First-principles data

| crystal | case | theory | remark | result |
|---|---|---|---|---|
| amorphous 1:1:4 indium-gallium-zinc oxide | O atom (neighbours Ga at 1.87 Å (which has 5 O), Zn at 2.00 Å (4 O), Zn at 2.04 Å (5 O), In at 2.32 Å (6 O)), no defects, quench #1, broadening = 1 eV, energy calibrated to expt. ZnO peak | r2SCAN with a full core hole | not checked against measurements; a learned potential made the glass | X-ray absorption cross-section σ at O K-edge peak 1 of 4 0.82 Mb; absolute height of the 2nd of 4 peaks in the oxygen K-edge absorption spectrum 1.00 Mb; σ_peak (O K-edge XAS, peak 3 of 4) 0.77 Mb; σ_peak (O K-edge, peak 4 of 4) 0.49 Mb |
| amorphous In-Ga-Zn oxide (In:Ga:Zn = 5:1:3) | O atom (neighbours Zn at 1.91 Å (which has 4 O), Zn at 2.00 Å (4 O), Zn at 2.03 Å (5 O), In at 2.12 Å (5 O)), defect-free, quenched sample 1, 1 eV broadening, energy scale calibrated to ZnO's measured peak | r2SCAN with half a core hole | not checked against measurements; a learned potential made the glass | X-ray absorption cross-section σ at O K-edge peak 1 of 3 1.07 Mb; absolute height of the 2nd of 3 peaks in the oxygen K-edge absorption spectrum 0.95 Mb; σ_peak (O K-edge XAS, peak 3 of 3) 0.60 Mb |
| amorphous 1:1:2 indium-gallium-zinc oxide | O atom (neighbours Zn at 1.83 Å (which has 4 O), Zn at 1.91 Å (4 O), Zn at 1.92 Å (4 O)), no defects, quench #1, broadening = 1 eV, energy calibrated to expt. ZnO peak | r2SCAN with a full core hole | not checked against measurements; a learned potential made the glass | X-ray absorption cross-section σ at O K-edge peak 1 of 4 0.78 Mb; absolute height of the 2nd of 4 peaks in the oxygen K-edge absorption spectrum 0.92 Mb; σ_peak (O K-edge XAS, peak 3 of 4) 0.76 Mb; σ_peak (O K-edge, peak 4 of 4) 0.48 Mb |
| indium zinc oxide (amorphous, 1 In per 3 Zn) | O atom (neighbours Zn at 1.98 Å (which has 4 O), Zn at 2.00 Å (4 O), Zn at 2.06 Å (4 O), Zn at 2.09 Å (4 O)), no defects, quench #1, broadening = 1 eV, energy calibrated to expt. ZnO peak | r2SCAN with half a core hole | not checked against measurements; a learned potential made the glass | X-ray absorption cross-section σ at O K-edge peak 1 of 3 1.18 Mb; absolute height of the 2nd of 3 peaks in the oxygen K-edge absorption spectrum 0.80 Mb; σ_peak (O K-edge XAS, peak 3 of 3) 0.52 Mb |